Computed values

ordered GeSe$_{0.25}$S$_{0.75}$ in P$\bar{1}$, F$_\text{i}$ center, an ordered alloy
functional: r2SCAN+rVV10
QTAIM charge of the F atom with the defect in the +1 charge state: -0.75 e
QTAIM charge of the F atom with the defect in the -1 charge state: -0.80 e